Calculated properties

Within a dielectric-dependent hybrid + SOC, PbTiO3/LaAl0.5Ga0.5O3 on K0.5Ag0.5Ta0.75Sb0.25O3(001) (remark: this method failed a lab check: barrier for electrons) is found to have an electron barrier from the first layer into the second of 1.97 eV.
Within r2SCAN+rVV10, a LaN(100)/SrS(100) stack is found to have a work of separation of 0.499 J/m², a shortest distance across of 3.06 Å and an interface dipole of 0.0181 eV.